Simulation summary

bare (100) face of copper, tricarbonyl(trimethylenemethane)ruthenium adsorbed on a full inhibitor layer of (dimethylamino)trimethylsilane (bound by SiMe3(NMe2) → SiC5H14N* + ½ H2; 2.0 per nm²), less one molecule per cell,, slab cell with a surface area of 1.01 nm²
functional: transition-state theory on rev-vdW-DF2//r2SCAN+rVV10
remark: not checked against measurements; with estimated vibrations
activation energy for molecular desorption from the Arrhenius equation at 250 °C: 0.84 eV
log10 of the rate coefficient for molecular desorption in s⁻¹ at 150 °C: 7.9
log10 of the rate coefficient for molecular desorption in s⁻¹ at 250 °C: 9.8
log10 of the rate coefficient for molecular desorption in s⁻¹ at 350 °C: 11.1

methylated amorphous SiO₂ with 2.8 × 10¹⁴ Si-CH₃/cm² and 1.4 × 10¹⁴ OH/cm² (SiOCH model), triisobutylaluminium adsorbed on a full inhibitor layer of (dimethylamino)trimethylsilane (bound by SiMe3(NMe2) + H* → SiC3H9* + C2H7N; 0.7 per nm²), slab cell with a surface area of 1.45 nm²
functional: transition-state theory on rev-vdW-DF2//r2SCAN+rVV10
remark: not checked against measurements; one patch of a glass that a learned potential made; the slab may have a lower form; with estimated vibrations
activation energy for molecular desorption from the Arrhenius equation at 250 °C: 0.68 eV
log10 of the rate coefficient for molecular desorption in s⁻¹ at 150 °C: 11.3
log10 of the rate coefficient for molecular desorption in s⁻¹ at 250 °C: 12.8

bare (110) face of molybdenum, MoO2Cl2 adsorbed on a full inhibitor layer of octylphosphonic acid (bound by OctPO3H2 → PC8H18O3* + ½ H2; 5.9 per nm²), slab cell with a surface area of 1.54 nm²
functional: transition-state theory on optB88-vdW//r2SCAN+rVV10
remark: not checked against measurements; with estimated vibrations
activation energy for molecular desorption from the Arrhenius equation at 400 °C: 0.51 eV
log10 of the rate coefficient for molecular desorption in s⁻¹ at 250 °C: 11.5
log10 of the rate coefficient for molecular desorption in s⁻¹ at 400 °C: 12.6

bare (0001) face of ruthenium, tetrakis(dimethylamido)hafnium adsorbed on a full inhibitor layer of phenol (bound by phenol → C6H5O* + ½ H2; 2.5 per nm²), slab cell with a surface area of 1.57 nm²
functional: transition-state theory on optB88-vdW//r2SCAN+rVV10
remark: not checked against measurements; with estimated vibrations
activation energy for molecular desorption from the Arrhenius equation at 250 °C: 0.91 eV
log10 of the rate coefficient for molecular desorption in s⁻¹ at 150 °C: 8.2
log10 of the rate coefficient for molecular desorption in s⁻¹ at 250 °C: 10.3
log10 of the rate coefficient for molecular desorption in s⁻¹ at 350 °C: 11.7